DFT (PBEsol) gives a 4-atom Cu cluster on θ-TaN(0001), with a full layer of NH in the places of the next N (lowest form found, unreacted with the surface) (remark: the same calculation in r2SCAN+rVV10 missed its lab check; an idealized termination) an island binding energy per atom with respect to well-separated adatoms (> 0 if bound) of 0.37 eV, a ΔE for detaching one adatom to infinite separation on the surface of 0.44 eV, an E_form per atom (vs. bulk metal) of 1.68 eV, a binding energy per atom relative to free atoms (positive = bound) of 2.40 eV and an E_frag (2 + 2 atoms, fragments adsorbed) of 1.66 eV. DFT (PBEsol) gives a 4-atom Al cluster on TiN(111), with a full layer of O in the places of the next N (lowest form found, unreacted with the surface) (remark: the same calculation in r2SCAN+rVV10 missed its lab check; a larger cell may hold a lower, longer shape; an idealized termination) an island binding energy per atom with respect to well-separated adatoms (> 0 if bound) of -0.08 eV, a ΔE for detaching one adatom to infinite separation on the surface of 0.08 eV, an E_form per atom (vs. bulk metal) of 0.16 eV, a binding energy per atom relative to free atoms (positive = bound) of 3.65 eV and an E_frag (2 + 2 atoms, fragments adsorbed) of 0.02 eV. DFT (PBEsol) predicts that Mo_4/SiO₂(101) (α-cristobalite, 4.9 NH₂ nm⁻²) (lowest form found, unreacted with the surface) (remark: the same calculation in r2SCAN+rVV10 missed its lab check; the surface is metastable, as it has a lower form) has an island binding energy per atom with respect to well-separated adatoms (> 0 if bound) of 3.35 eV, an E_form per atom (vs. bulk metal) of 3.36 eV, a binding energy per atom relative to free atoms (positive = bound) of 3.76 eV and an E_frag (2 + 2 atoms, fragments adsorbed) of 3.04 eV. HSE06+D3(BJ)//r2SCAN+rVV10 predicts that a 2-atom Ir cluster on Si(100)-(2×1):Cl with one Cl on each dimer atom (lowest form found, including any reaction with the surface) (remark: the same calculation in r2SCAN+rVV10 missed its lab check; an atom lies within the surface; may include a change of the surface itself; includes the cost of raising sunken adatoms to the surface; it reacts with the surface, and a lower structure may well be missing; the program warned about an electronic state) has an island binding energy per atom with respect to well-separated adatoms (> 0 if bound) of 0.25 eV.